Calculated properties

compound	symmetry	case	method	CBM depth below vacuum [eV]	observed
monoclinic ZnSiS3	Cc	(010) slab, thickness t = 11.1 Å	DFT (PBE)	4.23	-
stishovite (SiO2)	P42/mnm	(100) surface, 4.2 Å film	MS2	4.12	SiO2 (phase not stated): electron affinity = 0.9 eV